DFT results

HSE06 ΔSCF on r2SCAN+rVV10 geometries run on Si(100)-(2×1):H,OH with one of each on every dimer and all OH along the same edge of the row, Cl atom (bonded to Si of the surface) of reacted SnCl4 (split into Cl3Sn (on Si) and Cl (on Si)), coverage 0.85 per nm² (remark: not checked against measurements; the surface is metastable, as it has a lower form; other products may be lower) finished: Cl 2p3/2 binding energy minus that of Cl bonded to Sn in gaseous SnCl4 = -2.57 eV
HSE06-D3(BJ)//r2SCAN+rVV10 run on clean In-adatom InN(000-1)-(2×2) surface, reaction InCH3(g) → InCH3* (adsorption of a growth species), 1.30 nm² cell (remark: not checked against measurements; a bond of the slab itself opens) finished: adsorption energy (negative values indicate binding) = -3.76 eV
rev-vdW-DF2 run on the reaction HCOOH* → HCO* + OH* on Ru(0001) precovered with 1.9 chd per nm², 1.59 nm² cell, chd: 1,3-cyclohexadiene finished: carbon-oxygen distance in the activated complex (bond being broken) = 1.93 angstrom, transition-state imaginary-mode wavenumber with immobile slab atoms, sign dropped = 271 1/cm, net adsorbate charge at the transition state from Bader analysis = -0.82 e, zero-point energy contribution to the forward activation barrier = -0.04 eV
HISS run on O interstitial near the Si(001) interface with Si4O5N2, 2.7 Å into the amorphous Si4O5N2 from interface 1, bonded to 1 N + 1 Si at charge 0, bonded to 2 Si at charge -2 (remark: one site in one model; not converged with the cell's size; the same calculation in HSE06 missed its lab check) finished: 0/-1 trap level above the silicon valence band edge = 0.63 eV, -1/-2 trap level above the silicon valence band edge = 0.95 eV
transition-state theory with Eckart tunneling on r2SCAN-D4//ωB97X-D3(BJ) run on the gas-phase protolysis Ta(CH3O)3(OH)2 + H2O → Ta(CH3O)2(OH)3 + CH3OH (remark: the same calculation in ωB97M-V missed its lab check on rates; overstated, as the saddle lies below the reactants) finished: log10 rate constant (cm3 molecule-1 s-1, 100 °C, high-P limit) = -12.2, log10 rate constant (cm3 molecule-1 s-1, 200 °C, high-P limit) = -12.6, log10 rate constant (cm3 molecule-1 s-1, 300 °C, high-P limit) = -12.8, log10 rate constant (cm3 molecule-1 s-1, 400 °C, high-P limit) = -13.0
r2SCAN+rVV10//rev-vdW-DF2 run on SiH3Cl(ads) → SiH2Cl(ads) + H(ads) on MoSi2(112) (tetragonal, Si termination, I precoverage 5.6 nm⁻²), 1.24 nm² cell (remark: the same calculation in rev-vdW-DF2 missed its lab check on clean surfaces' barriers; the surface itself rearranges; the layer rearranges into a higher form than its reference, and a lower one may exist; the search may have missed a lower arrangement of the layer) finished: activation energy (E_a) relative to the adsorbed reactant state = 1.15 eV, E_a,app (from the gas-phase reactant) = 0.93 eV
HSE06 on r2SCAN geometries run on amorphous In-Ga-Zn oxide (In:Ga:Zn = 2:1:3), O atom (bonded to 3 In; 3.69 Å from the defect) at interstitial H (charge +1; as a hydroxyl; nearest metals Zn at 2.4 Å, Zn at 2.5 Å, Zn at 2.6 Å, Ga at 2.9 Å and Zn at 3.2 Å) (remark: such values missed their lab check; a learned potential made the glass; includes a lasting rearrangement of the glass) finished: ¹⁷O quadrupole coupling C_Q (eQV_zz/h) = 4.22 MHz
rev-vdW-DF2 run on SiH3 adsorbed on silicon-terminated RhSi(011) with the MnP structure (lattice axes b < a < c) and a precoverage of 15.2 Si per nm², 1.58 nm² cell (remark: this method missed its lab check on clean surfaces; an adsorbed state may be short-lived) finished: change in adsorbate binding energy from the clean surface (positive = weakened, negative = strengthened) = 0.40 eV
rev-vdW-DF2 on r2SCAN+rVV10 geometries run on amorphous Si2N2O, reaction Si-N + HCl → Si-Cl + H-N of one molecule with one Si-N bond, at one 1.76 Å bond picked as typical, with the attacked Si bonded to 1 O and 3 N, and the leaving N to 3 Si at angles of 134° and 139° to the bond (remark: not checked against measurements; a learned potential made the glass) finished: insertion energy of the intact molecule from the gas phase to a site beside the bond in the empty glass = 2.29 eV
DFT-r2SCAN run on ordered Hf0.5Zr0.5O2 (Pc), defect pair of hafnium-site silicon and hafnium-site strontium, polar orthorhombic phase, Hf and Zr in alternate (001) planes, charge -2, atom: Sr with 8 O at 2.35 to 3.02 Å, part of the defect finished: ground-state Bader charge of Sr = 1.59 e
r2SCAN+rVV10 run on freestanding (0001)-oriented film of wurtzite GaN (P63mc, 6 cation layers thick), 2×2 cell, with 2 × (F⁻ added on the positive face and H⁺ added on the negative face) per 35 Å² cell (remark: not checked against measurements) finished: ⟨d(F–cation)⟩ for F bound to 1 cation, positive polar face = 1.79 angstrom, Bader charge of F bound to 1 cation(s) on the +P face, averaged = -0.76 e, mean d(M–F_2c) at the P⁺ surface = 2.06 angstrom, average Bader charge of 2-fold coordinated F on the positive polar surface = -0.77 e, mean d(M–N_3c) at the P⁺ surface = 1.94 angstrom, average Bader charge of 3-fold coordinated N on the positive polar surface = -1.54 e
DFT-HSE06 run on ordered AlSb0.125As0.875 (F-43m), antimony-site silicon, an ordered alloy, with the pure elements as reservoirs (remark: not checked against measurements) finished: defect formation enthalpy with the Fermi energy at midgap = 1.04 eV, lowest-formation-energy charge state at midgap = -1 e, defect formation energy of the 0 charge state for E_F at the valence band edge = 1.58 eV, defect formation energy of the -1 charge state for E_F at the valence band edge = 1.87 eV
B2GP-PLYP-D3(BJ)//ωB97X-D3(BJ) run on gas-phase dissociation SbCl2(OSiMe3) → SbCl2 + OSiMe3 (remark: not checked against measurements) finished: bond strength (BDE, 0 K) = 3.98 eV
HSE06 on r2SCAN geometries run on amorphous In-Ga oxide (In:Ga = 1:2), Ga atom (bonded to 4 O; 1.98 Å from the defect) at an O vacancy (charge +2; the missing O was bonded to 3 Ga; nearest metals Ga at 2.0 Å, Ga at 2.1 Å, Ga at 2.2 Å, In at 3.2 Å and Ga at 3.7 Å) (remark: such values missed their lab check; a learned potential made the glass; includes a lasting rearrangement of the glass) finished: ⁷¹Ga quadrupolar coupling constant C_Q = 34.6 MHz
HSE06 on r2SCAN geometries run on amorphous InGaZnO_x (In/Ga/Zn molar ratio 3/1/1), In atom (bonded to 5 O; 2.06 Å from the defect) at an O vacancy (charge +2; the missing O was bonded to 1 In, 1 Ga and 1 Zn; nearest metals In at 2.1 Å, Ga at 2.1 Å, Zn at 2.4 Å, In at 3.2 Å and Ga at 3.3 Å) (remark: such values missed their lab check, which had only other elements; a learned potential made the glass) finished: ¹¹⁵In NMR quadrupolar coupling parameter C_Q = 145 MHz
DFT-r2SCAN run on wz-ZnO with a cation-site Ca concentration of 8.33%, (0001) film at -1% biaxial strain, one quasi-random Zn44Ca4O48 cell, lowest unconstrained path found for polarization reversal in 48 formula units (remark: not checked against measurements) finished: energy barrier for polarization reversal = 56.1 meV per formula unit
r2SCAN+rVV10//rev-vdW-DF2 run on cleavage of AlBr3* into AlBr2* + Br* on a D0₂₃ ZrAl3(110) slab terminated by Al (remark: this method puts whole depositions too far uphill) finished: ΔE_r (each adsorbed species calculated separately) = -0.10 eV
HSE06+rVV10 on r2SCAN+rVV10 geometries run on Pb on free-standing graphene with an O_4 divacancy (O substituting rim carbons) (remark: the same calculation in r2SCAN+rVV10 missed its lab check; the highest hop lies on one face, not in the crossing) finished: transition-state energy for penetration relative to the free atom = 1.35 eV, energy of the penetration transition state referenced to the adatom on the pristine sheet = 1.81 eV
r2SCAN+rVV10 run on polar orthorhombic (Pca21) HfO2 with La on 6.25% of the cation sites and compensating vacancies on 1.56% of the O sites, (111) film at 0% biaxial strain, one quasi-random Hf30La2O63 cell finished: ⟨δ_polar⟩ of the anions from fluorite sites = 0.276 angstrom
PBE0-D3(BJ)/SMD//B3LYP-D4 with no outer waters and a literature proton hydration energy run on aqueous-phase conversion of [Sn(HSO4)(H2O)4]⁺ to [Sn(SO4)(H2O)3] with release of H2O and H⁺, ligand, in any protonation state: sulfate (remark: the same calculation in ωB97M-V/SMD missed its lab check; the method's mean absolute error on like measurements is 4.1 log units) finished: acid dissociation exponent at 25 °C = -5.8
HSE06-D3(BJ)//r2SCAN+rVV10 run on α-cristobalite SiO2(101) surface with 4.9 single silanols/nm², etch step (*CH2)Si(CH3)3 + HCl(g) → *CH3 + SiCl(CH3)3(g) (HCl breaking the last Si-C back bond), 1.63 nm² cell (remark: r2SCAN+rVV10 missed its lab check on barriers) finished: E_a (from the adsorbed state) = 1.06 eV, saddle-point energy relative to the separated-reactant asymptote = 0.72 eV, reverse activation energy relative to the adsorbed products = 2.17 eV, overall activation barrier including desorption (largest uphill energy difference from any state to a later one) = 1.06 eV
RPBE on r2SCAN geometries run on AlAs (F-43m), As primary knock-on atom (PKA), bonded to 4 Al, 144-atom cell at 0 K, kicked about 3° off [-1-1-1], 3° from pointing at a bonded neighbour, on a line that passes 0.1 Å from the Al atom 2.5 Å ahead, one trajectory after a recoil of 11.9 eV (remark: not checked against measurements) finished: trajectory's peak potential energy above that of the defect-free crystal = 8.24 eV
DFT-r2SCAN run on m-ZrO2, zirconium-site technetium, net spin 1 μB at charge -2 and 2 μB at charge -3 (remark: the spin is unsure; one charge is never the lowest (negative U); one charge would lose its carrier to a band; this method missed its lab check) finished: (3−/2−) defect level above the top of the valence band = 4.26 eV, (3−/2−) defect level below the bottom of the conduction band = -0.11 eV
r2SCAN ΔSCF on r2SCAN+rVV10 geometries run on clean β-Si3N4(0001) surface, Ti atom (bonded to 4 O, and to N of the surface) of intact adsorbed Ti(OiPr)4, coverage 0.67 per nm² (remark: not checked against measurements; the surface is metastable, as it has a lower form; less sure for a transition metal in a compound) finished: initial-state part of the Ti 2p3/2 shift (relative to Ti bonded to 4 O in gaseous Ti(OiPr)4) = 2.46 eV
r2SCAN with semicore states run on Ga-Zn-O in the amorphous phase (Ga:Zn at. ratio 1:5), O atom (bonded to 1 Ga and 2 Zn at 1.84 to 1.91 Å), defect-free, quenched sample 4 (remark: such values missed their lab check; a learned potential made the glass) finished: ¹⁷O quadrupole coupling C_Q (eQV_zz/h) = 5.33 MHz
ωB97M-V//ωB97X-D3(BJ) run on gas-phase dissociative electron attachment e⁻ + AlMe3(PH3) → AlMe2(PH3)⁻ (as loosely held pieces) + CH3 (remark: not checked against measurements) finished: 0 K thermochemical threshold energy = 2.95 eV
HSE06 ΔSCF on r2SCAN+rVV10 geometries run on bare MgO(100), C atom (bonded to 2 C and F) of intact adsorbed hexafluorobutadiene, coverage 0.71 per nm² (remark: not checked against measurements; at best metastable, as a reacted form is lower) finished: C 1s core-level shift (CLS) vs. C bonded to 2 C and F in gas-phase C4F6 = -2.66 eV
DFT-r2SCAN run on In-Zn-O in the amorphous phase (In:Zn at. ratio 1:2), O atom (of a hydroxyl; neighbours Zn at 1.96 Å (which has 4 O), Zn at 2.00 Å (5 O), In at 2.20 Å (6 O); H at 0.993 Å; 0.99 Å from the defect) at two interstitial H from a split H2 (charge 0; as one H on metal and a hydroxyl; the metals nearest to either H are Zn at 1.6 Å, Zn at 2.4 Å, Zn at 2.4 Å, Zn at 2.5 Å and In at 2.6 Å) (remark: not checked against measurements; a learned potential made the glass; with the core hole its sign may differ) finished: initial-state O 1s core-level binding energy shift relative to the O average in the defect-free film = 0.91 eV, O 1s binding energy shift in the initial-state approximation, relative to the same atom without the defect = 1.13 eV
r2SCAN ΔSCF on r2SCAN+rVV10 geometries run on amorphous HfO2 with 6.7 F atoms/nm², surface Hf atom (bonded to 3 O and 4 F, and to N of the adsorbate; 2.6 Å below the adsorbate-free surface's top heavy atom) beside intact adsorbed SiMe2(NMe2)2, coverage 0.84 per nm² (remark: its lab check passed, but had no case like this; one small patch, and a learned potential made the glass; the surface is metastable, as it has a lower form; its calibration, in a metal, may not carry over; less sure for a transition metal in a compound) finished: E_B(Hf 4f7/2) (adsorbate-free surface E_vac = 0, calibrated to one experimental line) = 22.71 eV
rev-vdW-DF2 run on splitting of adsorbed cyclo[CH(SiCl)CHCHCHCH] into adsorbed Cp and adsorbed SiCl on the Si/Ti-terminated (0001) facet of Ti5Si3 (remark: this method missed its lab check; the program warned about an electronic state; only an estimate, as no saddle converged) finished: activation energy (E_a) relative to the adsorbed reactant state = 0.03 eV
ωB97X-D3(BJ) run on gas-phase reaction between NiCl2 and SiHCl yielding the insertion product Ni(SiHCl2)Cl (remark: an atom bridges the metal and another atom in the product) finished: Hirshfeld partial charge on Ni in the reaction product = 0.04 e, Hirshfeld partial charge on Si in the reaction product = 0.33 e
DFT-r2SCAN run on cubic In2O3, indium-site technetium, on the In site with 6 O neighbours at a mean 2.19 Å, net spin 2 μB at charge +2 and 3 μB at charge +1, in a metastable form at charge +1 (remark: such values missed their lab check) finished: E_rel (q = +2, from the q = +1 geometry) = 0.90 eV, HR factor, q = +2, starting at the q = +1 geometry = 21, effective phonon energy ħΩ in charge state +2, along the +2/+1 configuration coordinate = 37 meV, effective phonon energy ħΩ in charge state +1, along the +2/+1 configuration coordinate = 37 meV